Computed values

r2SCAN+U predicts that SrCuMn2O5 (Pbcn) has a heat of formation of -2.03 eV per atom.
r²SCAN gives CuGa2Si2 (Cmcm) a heat of formation of -0.01 eV per atom.
r²SCAN gives SrBS3 (P-1) (NM calculation) a heat of formation of -1.20 eV per atom.
r2SCAN+rVV10 predicts that VCu3P2 (C2/m) has a heat of formation of -0.31 eV per atom.
r2SCAN+U gives NiTiSiO5 (P1) a heat of formation of -2.68 eV per atom.
r²SCAN gives W6Ge (C2/m) a heat of formation of 0.10 eV per atom.
r2SCAN+rVV10 gives Au2ZrOSe4 (P21/m) a heat of formation of -1.02 eV per atom.
r²SCAN predicts that BeMoN2 (R3m) has a heat of formation of -0.91 eV per atom.
r2SCAN+U predicts that CuNiRu2O6 (C2/m) has a heat of formation of -1.00 eV per atom.
r²SCAN predicts that Ba2LaSnTe2 (P-3m1) has a heat of formation of -1.45 eV per atom.
r²SCAN predicts that InGa2Ge3 (Ama2) has a heat of formation of 0.05 eV per atom.
r2SCAN+U+rVV10 predicts that CoSnWO6 (P2) has a heat of formation of -1.95 eV per atom.
r²SCAN gives Zn3GeO5 (P21/c) a heat of formation of -1.66 eV per atom.
r2SCAN+U+rVV10 gives Fe3(OH)9·H2O (P21) a heat of formation of -1.26 eV per atom.
r²SCAN predicts that CoNiGe (Pnma) has a heat of formation of -0.13 eV per atom.
r²SCAN gives TcAg2Zn (P4/nmm) (NM calculation) a heat of formation of -0.03 eV per atom.